Calculated properties

When an In atom (bonded to 4 O at 2.16 to 2.34 Å and 1 Ga at 2.77 Å; 1.9 Å from the defect's centre; 6.3 Å into the amorphous InGaZnO4 from the other interface) at an O vacancy (charge 0; 6.3 Å into the amorphous InGaZnO4 from the interface) in a stack of amorphous HfO2 on amorphous InGaZnO4 is calculated with r²SCAN ΔSCF on HSE06 geometries (remark: atoms' shifts narrowly missed their lab check; one small model of the interface; includes a wider rearrangement of the stack), the In 3d chemical shift relative to the same atom in the absence of the defect is -0.07 eV. We ran LAK ΔSCF on r²SCAN geometries on an In atom (with a share of the trapped electrons; neighbours O at 2.14, 2.26, 2.28, 2.34 and 2.39 Å; nearest metal In at 2.86 Å; 2.01 Å from the defect) at an O vacancy holding one H (charge -1; as H on metal; the missing O was bonded to 3 In and 1 Zn; nearest metals In at 2.0 Å, In at 2.0 Å, Zn at 2.3 Å, In at 2.5 Å and In at 3.7 Å) in amorphous multicomponent oxide with In, Ga and Zn cations in a mole ratio of 5:1:3 (remark: not checked against measurements; a learned potential made the glass; it may ionize in a larger cell; metals trap two of the electrons, and in HSE06 such forms are almost never as stable as charge +1; without the cell's charged background, about 0.2 eV higher per unit of positive charge) and found that its ΔEB(In 3d) with respect to the pristine-film In average is -0.51 eV. We ran r²SCAN ΔSCF on an In atom (with a share of the trapped electrons; neighbours O at 2.10, 2.10, 2.21, 2.32 and 2.33 Å; nearest metal In at 2.89 Å; 2.29 Å from the defect) at an O vacancy (charge 0; the missing O was bonded to 3 In and 1 Zn; nearest metals In at 1.8 Å, Zn at 2.1 Å, In at 2.3 Å, In at 2.3 Å and Ga at 3.3 Å) in amorphous multicomponent oxide with In, Ga and Zn cations in a mole ratio of 2:1:1 (remark: not checked against measurements; a learned potential made the glass) and found that its ΔEB(In 3d) with respect to the pristine-film In average is -0.27 eV. We ran r²SCAN ΔSCF on a metal with a share of the trapped electrons at interstitial H (charge -1; with two electrons trapped on metals) in amorphous In-Zn-O with In:Zn = 1:2 (remark: not checked against measurements; a learned potential made the glass; without the cell's charged background, about 0.2 eV higher per unit of positive charge; most sites may ionize in a larger cell; most sites include a lasting rearrangement of the glass; most sites are probably less stable than at charge +1) and found that its In 3d core-level shift (CLS) averaged over 32 In sites and referenced to the mean In binding energy in the defect-free film is -0.35 eV, its lowest In 3d chemical shift from the mean indium binding energy in the defect-free film (32 sites where the atom is indium) is -0.89 eV, its shift in In 3d core-electron binding energy (ΔCEBE) from the In average of the film without defects, maximum of 32 indium sites is 0.26 eV, its mean In 3d binding energy of the 12 sites bound to 3 O minus that of all In atoms in the defect-free film is -0.27 eV, its mean In 3d binding energy of the 16 sites bound to 4 O minus that of all In atoms in the defect-free film is -0.43 eV and its mean In 3d binding energy of the 4 sites bound to 5 O minus that of all In atoms in the defect-free film is -0.28 eV.